Simulation summary

V2TiReS8 in No. 6; r²SCAN+D3(BJ) (remark: doubtful: a missing or small moment may come from starting with too little spin, or none); energy relative to the Pmm2 order with 57% unlike pairs 11.49 meV/atom
Mo2ReSnS8 in No. 6; BEEF-vdW (remark: doubtful: it includes the strain energy of another functional's geometry); energy relative to the Pmm2 order with 57% unlike pairs -6.731 meV/atom